Calculated properties

When the band of the Si-O stretch of OH bonded to Si (mixed with the motion of the slab's own bonds; bend of OH bonded to Si; the higher in wavenumber of 2 such; 2 modes per cell) at the reacting site before the step O-MoCl4* + SiH4 → O-MoHCl3* + SiH3Cl (earlier: MoCl5 binds at O-H and loses Cl as HCl) on OH-terminated α-cristobalite SiO2(101) with 4.9 single Si-OH groups per nm² (1.6 nm² cell) is calculated with PBEsol, the average bond length for the stretching mode is 1.633 Å.